At the optB88-vdW//rev-vdW-DF2 level, the reaction N(CH3)3* → CH3N(CH2)CH3* + H* on Cu(111) (remark: the same calculation in rev-vdW-DF2 missed its lab check) shows an activation barrier from the adsorbed reactant of 1.19 eV and an energy of the transition state relative to the gas-phase reactant of 0.27 eV.
At the RPBE//rev-vdW-DF2 level, the reaction Ru(C2H5)Cp(CO)2* → RuCp(CO)2* + C2H5* on Ru(0001) precovered with 7.5 H per nm² (slab area 1.59 × 10⁻¹⁴ cm² per cell) shows an activation barrier from the adsorbed reactant of 0.76 eV, an energy of the transition state relative to the gas-phase reactant of 0.72 eV and an energy of the transition state less that on the clean surface, both relative to the gas of 0.42 eV.
At the rev-vdW-DF2 level, the reaction BO* → B* + O* on Mo(110) (remark: this method missed its lab check) shows an activation barrier from the adsorbed reactant of 1.05 eV.
According to r2SCAN+rVV10//rev-vdW-DF2, Ta(NH3)Cl(ads) → Ta(NH3)(ads) + Cl(ads) on ε-TaN(10-11) (N termination) (remark: the same calculation in rev-vdW-DF2 missed its lab check) has an activation barrier from the adsorbed reactant of 0.61 eV.
At the rev-vdW-DF2 level, H atom transfer from adsorbed CH3CH2CH3 to the Si-terminated Mo3Si(110) surface, leaving CH3CH2CH2* (remark: this method missed its lab check; the barrier may be too low, as DFT didn't follow the whole path) shows an activation barrier from the adsorbed reactant of 1.11 eV and an energy of the transition state relative to the gas-phase reactant of 0.74 eV.
According to RPBE//rev-vdW-DF2, H loss from C2H5* to give CH3CH* and H* on the Si-terminated (210) facet of TiSi (axis convention b < c < a) (remark: the barrier may be too low, as DFT didn't follow the whole path) has an activation barrier from the adsorbed reactant of 0.93 eV.
According to r2SCAN+rVV10//rev-vdW-DF2, Rh(CH2CHCH2)(CO)2(ads) → Rh(CH2CCH2)(CO)2(ads) + H(ads) on Si-terminated RhSi(011) (MnP type, axes b < a < c) (remark: the same calculation in rev-vdW-DF2 missed its lab check; the barrier may be too low, as DFT didn't follow the whole path) has an activation barrier from the adsorbed reactant of 1.97 eV and an energy of the transition state relative to the gas-phase reactant of -1.18 eV.
At the optB88-vdW//rev-vdW-DF2 level, the H-transfer step from adsorbed CHCH(CH)O to the Ir(211) surface, CHCH(CH)O* → CHCH(C)O* + H* (remark: the same calculation in rev-vdW-DF2 missed its lab check) shows an activation barrier from the adsorbed reactant of 0.83 eV.
At the optB88-vdW//rev-vdW-DF2 level, SiBr2Cl* → SiBrCl* + Br* on the Si-terminated tetragonal WSi2(112) surface (remark: the same calculation in rev-vdW-DF2 missed its lab check) shows an activation barrier from the adsorbed reactant of 0.23 eV.
According to rev-vdW-DF2, *AlHCl → *AlCl + *H on the Al/Co-terminated CoAl(110) facet (remark: this method missed its lab check) has an activation barrier from the adsorbed reactant of 0.01 eV.
At the RPBE//rev-vdW-DF2 level, the reaction CH3O* → HCHO* + H* on Rh(211) shows an activation barrier from the adsorbed reactant of 0.74 eV.
According to RPBE//rev-vdW-DF2, the reaction Pt(MeCp)* → Pt* + (MeCp)* on Pt(111) has an activation barrier from the adsorbed reactant of 1.51 eV.
According to rev-vdW-DF2, MoH2* → MoH* + H* on the Si-terminated tetragonal MoSi2(112) surface (remark: this method missed its lab check; the barrier may be too low, as DFT didn't follow the whole path) has an activation barrier from the adsorbed reactant of 0.62 eV.
At the optB88-vdW//rev-vdW-DF2 level, the elementary step Si2H6* → SiH3SiH2* + H* on the Ru/Si-terminated (110) surface of RuSi in the CsCl structure type (remark: the same calculation in rev-vdW-DF2 missed its lab check; an adsorbate has partly split; it probably has a faster way to split) shows an activation barrier from the adsorbed reactant of 0.53 eV.
At the r2SCAN+rVV10//rev-vdW-DF2 level, the reaction Ru(tmm)(CO)2* → Ru(tmm)(CO)* + CO* on Al-terminated RuAl(100) (tmm: trimethylenemethane) (remark: the same calculation in rev-vdW-DF2 missed its lab check; a bond is so stretched that an adsorbate may be little more than its pieces; the barrier may be far too high, as the path may not begin at the reactant's lowest pose) shows an activation barrier from the adsorbed reactant of 1.43 eV.
At the r2SCAN+rVV10//rev-vdW-DF2 level, dissociation of adsorbed SiClF3 into SiF3* and Cl* on Si-terminated C54 TiSi2(111) (remark: the same calculation in rev-vdW-DF2 missed its lab check) shows an activation barrier from the adsorbed reactant of 0.81 eV and an energy of the transition state relative to the gas-phase reactant of 0.53 eV.
At the r2SCAN+rVV10//rev-vdW-DF2 level, dissociation of adsorbed SiH2OC(CH3)(CHC(CH3)(O)) into adsorbed SiHOC(CH3)(CHC(CH3)(O)) and an adsorbed H atom on the Si-terminated (111) surface of NiSi2 (remark: the same calculation in rev-vdW-DF2 missed its lab check) shows an activation barrier from the adsorbed reactant of 0.61 eV.
According to rev-vdW-DF2, the reaction Co(Cp)* → Co* + (Cp)* on Si-terminated CoSi2(111) (remark: this method missed its lab check) has an activation barrier from the adsorbed reactant of 1.43 eV.
According to rev-vdW-DF2, the decomposition step of surface-bound cyclic C(CH2CH3)(SiH)CHCHCHCH to cyclic C(CH2CH3)(Si)CHCHCHCH plus adsorbed H on Ni/Si-terminated NiSi(111) (remark: this method missed its lab check; the surface itself rearranges) has an activation barrier from the adsorbed reactant of 0.64 eV.
According to r2SCAN+rVV10//rev-vdW-DF2, the Ti(C6H6)2* → Ti(C6H6)* + C6H6* step on the Al-terminated (110) facet of γ-TiAl (remark: the same calculation in rev-vdW-DF2 missed its lab check; the energy of spin polarization is rev-vdW-DF2's; the saddle is mainly another motion than the bond's breaking; the slab's lower magnetic state isn't used) has an activation barrier from the adsorbed reactant of 1.14 eV and an energy of the transition state relative to the gas-phase reactant of 0.39 eV.
At the RPBE//rev-vdW-DF2 level, SiH3SiH2SiH2* decomposition to SiH3SiH2* + SiH2* on an Si-terminated PtSi(011) slab with axes labelled so that b < a < c shows an activation barrier from the adsorbed reactant of 0.87 eV.
According to r2SCAN+rVV10//rev-vdW-DF2, the reaction Rh(CH3C(O)CC(CH3)O)(CO)2* → Rh(CO)2* + CH3C(O)CC(CH3)O* on Al/Rh-terminated RhAl(110) (remark: the same calculation in rev-vdW-DF2 missed its lab check) has an activation barrier from the adsorbed reactant of 0.06 eV.
At the optB88-vdW//rev-vdW-DF2 level, the elementary step Al(CH3CH(CH2)CH3)2(Me-amd)* → Al(CH3CH(CH2)CH3)(Me-amd)* + CH3CH(CH2)CH3* over IrAl(110) with mixed Al/Ir termination (Me-amd: N,N'-dimethylacetamidinate) (remark: the same calculation in rev-vdW-DF2 missed its lab check) shows an activation barrier from the adsorbed reactant of 0.23 eV and an energy of the transition state relative to the gas-phase reactant of -2.16 eV.
At the RPBE//rev-vdW-DF2 level, the reaction SiCH2CHCH2* → CH2CHCH2* + Si* on Co/Si-terminated CoSi(100) shows an activation barrier from the adsorbed reactant of 0.86 eV.
At the r2SCAN+rVV10//rev-vdW-DF2 level, the reaction SiH3F* → SiH2F* + H* on Si-terminated Mo5Si3(110) (remark: the same calculation in rev-vdW-DF2 missed its lab check; the barrier may be too low, as DFT didn't follow the whole path; it probably has a faster way to split) shows an activation barrier from the adsorbed reactant of 0.03 eV and an energy of the transition state relative to the gas-phase reactant of -1.38 eV.
According to r2SCAN+rVV10//rev-vdW-DF2, the reaction CHC* → CH* + C* on Si-terminated HfSi(210) (axes b < c < a) (remark: the same calculation in rev-vdW-DF2 missed its lab check; the surface itself rearranges) has an activation barrier from the adsorbed reactant of 1.78 eV.
According to RPBE//rev-vdW-DF2, Ti(NH3)Cl* dissociation into TiCl* and NH3* on the N/Ti-terminated TiN(100) surface has an activation barrier from the adsorbed reactant of 0.63 eV.
According to RPBE//rev-vdW-DF2, Cl atom transfer from adsorbed AlCl2F to the Al-terminated Al3Ti(110) surface, leaving AlClF* has an activation barrier from the adsorbed reactant of 0.28 eV and an energy of the transition state relative to the gas-phase reactant of -1.09 eV.
According to r2SCAN+rVV10//rev-vdW-DF2, the conversion of adsorbed Mo(NH2)Br2 to adsorbed Mo(HBr)(NH)Br on Mo/N-terminated β-Mo2N(001) (remark: the same calculation in rev-vdW-DF2 missed its lab check; only an estimate, as no saddle converged) has an activation barrier from the adsorbed reactant of 2.36 eV.
According to RPBE//rev-vdW-DF2, the reaction Ir(CH3C(O)CHC(CH2)O)(CO)2* → Ir(CO)2* + CH3C(O)CHC(CH2)O* on Si-terminated IrSi(011) (axes b < a < c) (remark: a bond is so stretched that an adsorbate may be little more than its pieces) has an activation barrier from the adsorbed reactant of 0.45 eV.